formula & system & method & remark & removal energy (at the easiest site found, with any ligands taken from the surface) [eV] \\
\hline
Ge(110), H-capped at every top Ge atom, with Cl in place of 6.6 H per nm² & removal of one surface atom as GeCl4(g), 1.36 nm^2 surface supercell & RPBE//r2SCAN+rVV10 & not checked against measurements; an upper bound & 0.76 \\
4H-SiC(000-1), with one H on each top C atom, after adsorbing 4.1 HCl per nm² & removal of one surface atom as SiCl3(g), 0.98 nm² cell & rev-vdW-DF2//r2SCAN+rVV10 & not checked against measurements; a rebuilt layer, which a real surface needn't reach; an upper bound; on the hexagonally stacked one of this polytype's two terraces & 3.53 \\
diamond(100)-(2×1), with one H on each dimer atom, after replacing 1.0 H per nm² by F & removal of one surface atom as CF(g), 1.01 nm² cell & RPBE//r2SCAN+rVV10 & not checked against measurements; an upper bound & 8.22 \\
Si(111)(2×2) + 11.7 Br/nm², adsorbed on the bare adatom–rest-atom surface & removal of one surface atom as SiBr3(g), 1.53 nm^2 surface supercell & RPBE//r2SCAN+rVV10 & not checked against measurements; a rebuilt layer, which a real surface needn't reach; an upper bound; this coverage is unstable against its neighbours, or a lower structure was missed & -0.22 \\